| Compound | Symmetry | System | Theory | Remark | Effective mass of electrons [m_0] |
|---|---|---|---|---|---|
| Sr3GeO | Pnma | +1.5% biaxial strain in the (001) plane, other dimensions held | PBEsol | - | 0.14 |
| Rb2NaSbO4 | I-4 | - | r²SCAN | - | 0.46 |
| C2Cl2FNS | P212121 | +1.2% biaxial strain in the (001) plane | r2SCAN+rVV10 | - | 2.54 |
| C4H5NO4S | P-1 | +2% biaxial strain in the (100) plane, other dimensions held | rVV10 | - | 2.99 |
| PbGeSi4N8 | Pm | - | WC | - | 0.59 |
| Mg2ZrSnO6 | R3 | - | TPSS | - | 0.45 |
| KSeO4 | P-1 | - | PBEsol | - | 1.39 |
| Al2TeO6 | P-31m | +1.5% biaxial strain in the (11-20) plane | HSE06 | - | 0.33 |
| K5AgO2Se | P4/mmm | +1% uniaxial strain along [001] | LDA | - | 0.48 |
| SnO | Pmn21 | +1.8% shear strain between [001] and [010] | r2SCAN+D3(BJ) | doubtful: the differences between the cells may be largely numerical noise or rounding | 0.35 |
| Cs2HAuI6 | I4/mmm | - | r²SCAN | - | 0.69 |
| ScGe2BiTe5 | P3m1 | -3% biaxial strain in the (0001) plane, other dimensions held | rev-vdW-DF2 | doubtful: two programs disagree under rev-vdW-DF2 | 1.23 |
| C9H11ClN2O | P-1 | at 1.5 GPa | HISS | doubtful: the cell may not be fully relaxed | 4.19 |
| ordered In0.2Al0.8P0.8As0.2 | I-4 | - | r²SCAN | doubtful | 0.33 |
| K3SiH7 | P4/mbm | - | PBEsol | doubtful | 1.15 |
| NaNbS2 | P-6m2 | - | LDA+SOC | - | 0.51 |
| alpha-O | C2/m | at 3 GPa | rVV10 | - | 1.74 |
| ScGa3Al3N7 | Cm | -4.5% uniaxial strain along [010], other dimensions held | PBEsol | doubtful | 0.30 |
| C22H12Se4 | P-1 | - | PBEsol+D3(BJ) | - | 1.96 |
| YLu2NbO7 | Cmcm | - | EV93 | doubtful | 2.17 |
| AlN | Fm-3m | -3% uniaxial strain along [110] | LDA | - | 0.37 |
| monoclinic Ag2CO3 | - | +2% uniaxial strain along [001], other dimensions held | LDA | - | 0.76 |
| ordered Zn0.25Hg0.75S0.5Se0.5 | Fmm2 | - | HSE06 | - | 0.06 |
| LiLuS2 | R-3m | - | PBEsol | - | 0.40 |
| K2HgSiTe4 | P4/nbm | P-42m order with 100% unlike pairs | LDA | - | 0.24 |
| rock-salt SrS | - | - | AM05 | - | 0.41 |
| Cs2Rb2HgSb2 | R-3m | - | LDA | - | 0.26 |
| PbSiCl6 | Fm-3m | - | LDA | - | 0.30 |
| Cs2KYBr6 | Fm-3m | - | r²SCAN | doubtful | 1.28 |
| MgMn2NbO6 | P1 | - | r2SCAN+rVV10 | doubtful | 3.28 |
| ordered KInS1.5Te0.5 | C2 | - | AM05 | - | 0.34 |
| CdMnSe2 | Cm | - | r²SCAN | - | 0.17 |